DFT results

Q: What does PBE give for a (10-10) slab of Pd (palladium) (about 14 Å thick, with Rh for the outermost Pd)?
A: The electron work function is 5.12 eV.